Computed values

Task: estimate the HISS result for Br at the Se position (BrSe) (site 1 of 6) in a sheet of Mo4WS4Se6 (1 out of 12) (remark: doubtful).
Answer: work function φ 4.7 eV

Task: estimate the HSE06 result for a neutral O vacancy defect (Va(O)) (site 2 of 4) in monoclinic V2Al2O7 in No. 15 (relative to the pure elements, supercell of 44 atoms) (remark: doubtful: it includes the strain energy of another functional's geometry).
Answer: energy of formation 6.1 eV

Task: estimate the HSE06 result for a neutral native Zr interstitial (Zr(i)) in tetragonal Cu2Zr2GeSiP2 in No. 115 (cell size N_atoms = 32).
Answer: mean density of states in a window of roughly ±0.4 eV centred on EF 0.220 states/eV per atom

Q: What does PBEsol give for the (100) surface of Fe8Pt in I4/mmm (4.3 Å film)?
A: The work function φ is 4.0 eV.

Task: estimate the r²SCAN+SOC result for the (100) surface plane of orthorhombic IrNb in No. 51 (13.7 Å thick film).
Answer: work function φ 4.3 eV

Q: What does r2SCAN give for a neutral U-on-Au antisite defect (UAu) in cubic Cu4AuU in No. 216 (cell size N_atoms = 24) (remark: not the ground state; doubtful: the cells may be in different spin or electronic states, so their differences needn't come from the stated change)?
A: The mean density of states in a window of roughly ±0.4 eV centred on EF is 0.734 states/eV per atom, the spin polarization near the Fermi level is 26.97 %, the total magnetic moment per cell is 8.757 μ_B and the largest atomic spin magnetic moment is 1.944 μ_B.

Task: estimate the HSE06 result for Nb at the Mo position (NbMo) (site 1 of 2) in triclinic MoSrN3 in No. 1 (1 out of 6).
Answer: cell length a 3.687 angstrom, b lattice parameter 6.318 angstrom, length of lattice vector c 6.653 angstrom, average distance from the impurity site to the 5 nearest atoms 2.006 angstrom and relative variation of the volume per atom 1.831 %

Task: estimate the rVV10 result for a neutral native S interstitial (S(i)) in trigonal W3TaS7Te in No. 156 (cell size N_atoms = 36) (remark: doubtful: the cells may differ in a second way, such as a distortion that only some of them made, so their differences needn't come from the stated change).
Answer: mean density of states in a window of roughly ±0.4 eV centred on EF 0.232 states/eV per atom